Calculated properties

Si (Fd-3m, No. 227), periodically ordered alloy containing 1 Ti_Si per 16 Si lattice sites, F-43m Si15Ti simulation cell, zero net charge
functional: GGA-PBEsol
mean lattice constant a (of the host's cell): 5.482 Å